Calculated properties

titanium disilicide [#63], interstitial Mg diffusion, lattice constants a < c < b
functional: r2SCAN
Mg magnetic moment in the lowest-energy configuration: 0 μB
defect-induced volume change upon relaxation, lowest-energy state: 25.5 Å3
closest Mg-Si contact in the lowest-energy structure: 2.42 Å
closest Mg-Ti contact in the lowest-energy structure: 2.59 Å

free-standing SnO2(110) thin film (rutile, P42/mnm, 6 cation layers), N-doped on O sites in a 2×1 cell, 2 N and 1 O vacancy per 43 Å² cell, bare, dopants in the second cation layer
functional: PBEsol on r2SCAN+rVV10 geometries
remark: the same calculation in r2SCAN+rVV10 missed its lab check
ΔE_seg referenced to the centre of the slab (negative favours segregation): -0.152 eV per N

Rh(acac)(CO)2* → Rh(CO)2* + acac* on Rh(211)/CH3 (5.6 CH3 per nm²), 1.78 nm² cell, acac: acetylacetonate
functional: rev-vdW-DF2
TS Rh···O distance (bond cleavage): 2.97 Å
ν‡ (magnitude of the imaginary frequency, fixed slab): 73 1/cm
net atomic Bader charges summed over the adsorbate in the transition state: -0.88 e
ZPE correction to the forward barrier: -0.02 eV

bare (010) face of beta-Ga2O3, surface Ga atom (bonded to 3 O, and to F of the adsorbate; 0.1 Å below the adsorbate-free surface's top heavy atom) beside reacted SiF4 (split into F3Si (on Ga and O) and F (on Ga)), adsorbate coverage of 0.73 per nm²
functional: PBEsol ΔSCF on r2SCAN+rVV10 geometries
remark: its lab check passed, but had no case like this; the surface is metastable, as it has a lower form; other products may be lower
Ga 2p3/2 chemical shift referenced to the substrate's own Ga 2p3/2 line: 0.18 eV

amorphous mixed oxide of indium, gallium and zinc in the atomic proportions 10:1:1, O atom (neighbours In at 2.08 Å (which has 3 O), In at 2.12 Å (5 O), In at 2.26 Å (5 O), In at 2.52 Å (6 O); 2.87 Å from the defect) at an O vacancy (charge 0; the missing O was bonded to 4 In; nearest metals In at 1.4 Å, In at 2.1 Å, In at 2.2 Å, In at 2.5 Å and In at 3.8 Å), spectrum broadened by 1 eV, photon energies calibrated using the experimental ZnO peak
functional: r2SCAN with half a core hole
remark: not checked against measurements; a learned potential made the glass; it may ionize in a larger cell
O K-edge XANES peak height (absolute cross section, peak 1 of 3): 0.78 Mb
absolute height of the 2nd of 3 peaks in the oxygen K-edge absorption spectrum: 1.17 Mb
photoabsorption cross-section σ at the 3rd of 3 O K-edge peaks: 0.87 Mb

hexagonal La2O3 [P-3m1], Cu on La's site, net spin 0 μB at charge 0 and 1 μB at charge -1
functional: HISS + one-dimensional multiphonon theory with HSE06 coupling
remark: it has rearranged away from the named sites; the host also self-traps holes; other routes probably dominate; such values missed their lab check badly, and real capture can be far faster
σp(T = 300 K) for direct multiphonon capture of a hole at a defect of charge -1: 2.8e-15 cm²

Al-doped monoclinic ZrO2 (P21/c) with Al on 12.5% of cation sites and charge-compensating vacancies on 3.12% of O sites, lattice-matched to the polar phase's (001) plane under 0% biaxial strain, own minimum-energy orientation, cation disorder from a single Zr28Al4O62 SQS
functional: PBEsol
remark: not checked against measurements
calculated E_gap (counting any defect levels): 3.6 eV

initially adsorbate-free W(110) slab with F added at an areal density of 1.2 nm⁻², recoil ejection of WF from the surface, kick along the outward normal to the group WF as a whole with ligands that it shared with its neighbours, which has 10 W-W and 1 F-W bonds to the surface and whose W lies 1.62 Å below the highest atom, 0.85 nm² cell at 0 K
functional: r2SCAN
remark: this method missed its lab check on differences between elements' cohesive energies
rigid separation energy of neutral WF from the surface (no atoms relaxed): 10.25 eV

α-cristobalite SiO2(101) with 4.9 single silanols per nm², reaction O-H* + Ta(OMe)5 → O-Ta(OMe)4* + MeOH (first ligand exchange), 1.63 nm² cell
functional: HSE06-D3(BJ)//r2SCAN+rVV10
remark: r2SCAN+rVV10 missed its lab check on barriers
Ea (from the adsorbed state): 0.04 eV
ETS relative to the separated reactants: -1.37 eV
reverse energy barrier from the product state before desorption: 0.55 eV
overall barrier for reaction and desorption, taken as the largest uphill energy difference from any earlier to any later state: 0.91 eV

Pbcn Hf0.5Zr0.5O2 (111) slab in vacuum (5 cation layers), indexed on a 4.9 × 5.7 × 5.2 Å cell, Hf and Zr in alternate planes, in-plane lattice relaxed, with areas as cut, bare
functional: r2SCAN+rVV10
remark: not checked against measurements; the film left that phase as it relaxed, and what it became depends on the search
layer-averaged cation Bader charge (cation layer 1 from the surface, mean of top and bottom): 2.65 e
layer-averaged cation Bader charge (cation layer 2 from the surface, mean of top and bottom): 2.65 e
layer-averaged cation Bader charge (cation layer 3 from the surface, mean of top and bottom): 2.65 e

GaN in the flat-layer P6_3/mmc-type hexagonal structure (planarity imposed), 8.33% of cation sites occupied by In, +1% biaxial strain relative to the wurtzite phase's (0001) plane, one Ga44In4N48 SQS cell
functional: r2SCAN
remark: the same calculation in HSE06 missed its lab check
calculated E_gap (counting any defect levels): 2.0 eV

reaction SiH3N(C(CH3)(NCH(CH3)2))(CH(CH3)2)* → iPr-amd* + SiH3* on Ni/Si-terminated NiSi(010) (axes b < a < c), iPr-amd: N,N'-diisopropylacetamidinate
functional: harmonic transition-state theory on r2SCAN+rVV10//rev-vdW-DF2
remark: the same calculation in rev-vdW-DF2 missed its lab check on barriers; the surface itself rearranges; the barrier may be too low, as DFT didn't follow the whole path
log10 γ at 300 °C, γ = reaction probability per gas-surface collision: 0.0

Ge(111), with one H on each top Ge atom, etch step (*Ge)GeH2F + H2O(g) → *GeH + GeH2F(OH)(g) (H2O breaking the last Ge-Ge back bond), 1.25 nm² cell
functional: transition-state theory on rev-vdW-DF2//r2SCAN+rVV10
remark: r2SCAN+rVV10 missed its lab check on barriers
log₁₀[r(1 Torr, 25 °C)/s⁻¹] for reaction from the gas phase (r per free site): -17.3
log₁₀[r(1 Torr, 250 °C)/s⁻¹] for reaction from the gas phase (r per free site): -9.0
log₁₀[r(1 Torr, 600 °C)/s⁻¹] for reaction from the gas phase (r per free site): -4.4
log₁₀ of the surface reaction rate constant k (s⁻¹) from the adsorbed state at 25 °C: -11.4
log₁₀ of the surface reaction rate constant k (s⁻¹) from the adsorbed state at 250 °C: -1.3
log₁₀ of the surface reaction rate constant k (s⁻¹) from the adsorbed state at 600 °C: 4.1

amorphous mixed oxide of indium, gallium and zinc in the atomic proportions 1:2:1, In atom (bonded to 6 O; to 5 O without the defect; 3.18 Å from the defect) at interstitial H (charge -1; as a hydroxyl; nearest metals In at 2.7 Å, In at 2.9 Å, Ga at 3.1 Å, Ga at 3.2 Å and In at 3.2 Å)
functional: LAK on r2SCAN geometries
remark: such values missed their lab check, which had only other elements; a learned potential made the glass; metals trap two of the electrons, and in HSE06 such forms are almost never as stable as charge +1; includes a lasting rearrangement of the glass
¹¹⁵In NMR quadrupolar coupling parameter C_Q: 200 MHz

initially bare Cu(111), then modified (added I: 4.6 per nm²), recoil ejection of I from the surface, kick along the outward normal to the I atom, which has 3 I-Cu bonds to the surface and is outermost, 0.66 nm² cell at 0 K, one trajectory after a recoil of 3.092 eV
functional: r2SCAN molecular dynamics
height of the I atom above its initial position at 24.76 fs: 0.52 Å
height of the I atom above its initial position at 53.92 fs: 1.05 Å
height of the I atom above its initial position at 88.66 fs: 1.57 Å
height of the I atom above its initial position at 124.53 fs: 2.00 Å
height of the I atom above its initial position at 178.34 fs: 2.51 Å
height of the I atom above its initial position at 250.08 fs: 3.04 Å

the reaction Ni(CH2CHCH2)(Cp)* + O* → Ni(CH2CHCH2)* + cyclo[CH(O)CHCHCHCH]* on Ni(111)
functional: optB88-vdW//rev-vdW-DF2
remark: the same calculation in rev-vdW-DF2 missed its lab check; the path may rise further; a lower minimum lies just before the saddle; only an estimate, as no saddle converged
E_act vs. separately adsorbed reactants: 0.33 eV

bare RuAl(110) surface, ordered monolayer of the amine C18H39N (R-NH2 → RNH2*, R = octadecyl), 5.32 molecules per square nanometre, with 2 in the computational cell
functional: rev-vdW-DF2
remark: not checked against measurements; r2SCAN+rVV10's magnetism here may be an artefact
average reaction energy per adsorbate (uncoated surface and gas as reference, negative = favourable): -2.36 eV
monolayer formation energy per unit area from the uncoated surface and the gas (negative if favourable): -12.6 eV/nm²
work function of the bare surface: 4.96 eV

amorphous indium-zinc oxide (1:2 In:Zn), O atom (bonded to 1 In and 3 Zn; 3.26 Å from the defect) at interstitial H (charge -1; as H on metal; nearest metals Zn at 1.7 Å, In at 2.0 Å, Zn at 2.7 Å, In at 2.8 Å and Zn at 2.9 Å)
functional: HSE06 on r2SCAN geometries
remark: such values missed their lab check; a learned potential made the glass; usually not the lowest form at this charge; includes a lasting rearrangement of the glass
¹⁷O NMR quadrupolar coupling parameter C_Q: -2.77 MHz

(0001) face of alpha-phase Al2O3, hydroxylated to 5.1 terminally bound and 5.1 bridge-bonded OH per nm², adsorbed product of the step O-H* + ZrCp(NMe2)3 → O-Zr(C5H5)(NMe2)2* + HNMe2, adsorbate coverage of 0.73 per nm²
functional: r2SCAN on r2SCAN+rVV10 geometries
remark: the product may have lower forms
ΔE_vac relative to the adsorbate-free surface: -1.35 eV

GaN(0001) with 75% OH and 25% H2O on the top-layer Ga sites, C atom (in C5HF6O2, which has no bond to the surface; bonded to H and 2 C) of reacted hexafluoroacetylacetone (enol) (split into C5HF6O2 (with no bond to the surface) and H (on O)), adsorbate coverage of 0.95 per nm²
functional: HSE06 ΔSCF on r2SCAN+rVV10 geometries
remark: not checked against measurements; the slab has an unscreened polarization field; the surface is metastable, as it has a lower form; other products may be lower
C 1s XPS chemical shift with respect to gaseous hfacH (C bonded to H and 2 C): -2.37 eV

shorted thin-film capacitor of wurtzite-structured Al0.67Sc0.33N(0001) with Ti-terminated TiN(111) as top and bottom electrodes, 8 cation planes thick, ordered alloy with zigzag chains of the rarer cation, rock-salt TiN strained to fit the film, abrupt single-domain model, with Al in place of all the outermost cations at its top interface, polarized toward the top interface
functional: r2SCAN+rVV10
remark: not checked against measurements; the electrode is strained by up to 5.6%
change in electron barrier height at the top interface relative to the stoichiometric interface: -0.07 eV

boron monoarsenide [#216], germanium on the boron sublattice at the As-core 30° Shockley partial dislocation, Burgers vector 1/6⟨112⟩, line along ⟨110⟩, glide plane (111), core structure: glide set, with its core atoms paired along the line, one defect per 13.5 Å of line
functional: r2SCAN
remark: not checked against measurements; includes the potential of a charged line, which depends on the cell
charge transition level ε(+1/-1) at the dislocation core, relative to the bulk VBM: 0.50 eV

ordered Ga0.5Al0.5Sb [#115], P at the Al position (PAl), alloy with ordered site occupancies, growth conditions best suited to forming the defect, μ_P − μ_P(elemental) = -0.98 eV, μ_Al − μ_Al(elemental) = -0.48 eV
functional: r2SCAN+rVV10 with HSE06 band edges
remark: not checked against measurements
formation energy (charge +2, Fermi level at VBM): 1.73 eV
formation energy (charge +1, Fermi level at VBM): 2.06 eV
formation energy (charge 0, Fermi level at VBM): 2.78 eV
formation energy (charge -1, Fermi level at VBM): 4.07 eV
formation energy (charge -2, Fermi level at VBM): 5.35 eV
defect formation energy with EF halfway between the VBM and CBM: 2.61 eV

the reaction CCCH2CHC(O)O* + O* → CCCH2CC(O)O* + OH* on Ir(100)
functional: harmonic transition-state theory on r2SCAN+rVV10//rev-vdW-DF2
remark: the same calculation in rev-vdW-DF2 missed its lab check on barriers
200 °C forward rate constant per site at unit coverages, log10(k/s⁻¹): -0.2
300 °C forward rate constant per site at unit coverages, log10(k/s⁻¹): 2.2
400 °C forward rate constant per site at unit coverages, log10(k/s⁻¹): 3.9
log₁₀(k_−1/s⁻¹), reverse step, per site with θ = 1 for each reacting adsorbate, T = 300 °C: -0.8